{"compound": "amorphous Ta2O5 with 4.7 OH per nm²", "system": "surface O atom (bonded to 2 Ta, and to Ta of the adsorbate; 1.9 Å below the adsorbate-free surface's top heavy atom) beside the adsorbed product of the step O-Ta(NMe2)4* + H2O → O-Ta(NMe2)3(OH)* + HNMe2 (earlier: Ta(NMe2)5 binds at O-H and loses NMe2 as HNMe2), coverage 0.79 per nm²", "method": "r²SCAN+rVV10", "remark": "one small patch, and a learned potential made the glass; the surface is metastable, as it has a lower form; the product may have lower forms", "distance from O to its nearest bonded Ta neighbour [angstrom]": 1.99, "O-Ta bond length (max) [angstrom]": 2.14, "interatomic distance of the O-Ta bond (substrate to adsorbate) [angstrom]": 2.07}